Simulation summary

zinc(II) oxide, complex formed by a substitutional fluorine impurity at the oxygen site and the zinc vacancy, charge 0, spin 1/2, about C1 symmetry, nucleus: Zn with 4 O at 1.94 to 2.00 Å, 2.0 Å from the atom with the most spin, the lower in isotropic coupling's size of 2 such by DFT-HSE06 (remark: the isotropic part lacks core polarization) → smallest-magnitude principal value of the ⁶⁷Zn hyperfine tensor -15.7 MHz, intermediate-magnitude principal value of the ⁶⁷Zn hyperfine tensor -17.1 MHz, largest-magnitude principal value of the ⁶⁷Zn hyperfine tensor -21.4 MHz
IGZO (space group #10), complex formed by a substitutional silicon impurity at the gallium site and the gallium vacancy, Ga and Zn ordered in rows, charge -1, spin 1/2, about C1 symmetry, nucleus: Zn with 4 O at 1.91 to 2.01 Å, 2.27 Å from the atom with the most spin by DFT-HSE06 (remark: this charge is never the stable one; the isotropic part lacks core polarization) → smallest-magnitude principal value of the ⁶⁷Zn hyperfine tensor -22.4 MHz, intermediate-magnitude principal value of the ⁶⁷Zn hyperfine tensor -31.9 MHz, largest-magnitude principal value of the ⁶⁷Zn hyperfine tensor -34.0 MHz